{"formula": "Ta7Ni6", "sg": "R-3m", "xc": "BEEF-vdW", "N(E) within ~0.4 eV of EF [states/eV per atom]": 0.958}
{"formula": "CN", "sg": "#58", "case": "cobalt substituting for carbon, site fraction 1/16", "xc": "PBEsol", "total spin magnetic moment of the cell [μB]": 1, "largest single-site spin moment (m_max) [μB]": 0.541}
{"formula": "Na₄Se₃S", "sg": "#156", "xc": "HSE06", "electron effective mass m* [m0]": 0.39}
{"formula": "Hf₄ZrSe₈Te₂", "sg": "#156", "case": "neutral vacant hafnium site (site 2 of 4), 45 atoms per supercell, pure elements as reference", "xc": "HSE06+D3(BJ)", "remark": "doubtful: it includes the strain energy of another functional's geometry", "ΔEf [eV]": 5.66}